{"formula": "amorphous Ta2O5", "case": "reaction Ta-O + HF → Ta-F + H-O of one molecule with one Ta-O bond, at one 2.06 Å bond picked for a low transition state, with the attacked Ta bonded to 5 O, and the leaving O to 2 Ta at an angle of 139° to the bond, with the molecule beside it, before it reacts", "xc": "r2SCAN+rVV10", "remark": "a learned potential made the glass; other bonds change too", "Bader charge on the attacked Ta atom [e]": 2.92, "q_Bader(leaving O) [e]": -1.14, "QTAIM charge of the molecule's F atom [e]": -0.79, "q_Bader(transferred H) [e]": 0.76}